DFT results

Formula	Symmetry	Functional	Remark	Energy relative to the composition-weighted average of MoPt₂ and WPt₂ in their P6/mmm forms [meV atom⁻¹]
MoWPt4	P6/mmm	rMS-RPBEl	doubtful: it includes the strain energy of another functional's geometry	-2.926